Calculated properties

thermal ALD of TiSi2 on Si/Ti-terminated C54-TiSi2(131) (axes a < b < c) from Ti(CH3)2Cp2, then SiH3N(CH3)2 (doses: 10 Pa for 2 s then 100 Pa for 10 s, with 5 s purges) was studied in a mean-field microkinetic model on r2SCAN+rVV10//rev-vdW-DF2 (worse than guessing on published processes) (remark: this model missed its lab check; the model has no sink for the precursor's carbon, so any that stays limits growth; saturation is unsure, as dense layers rebuild the surface; no growth of TiSi2, with solid C favoured; that may be false, as this functional puts deposition too far uphill; not yet steady), where its net Si growth per cycle (300 °C) equals 0.00 atoms/nm² and its net Ti growth per cycle (300 °C) equals 0.00 atoms/nm².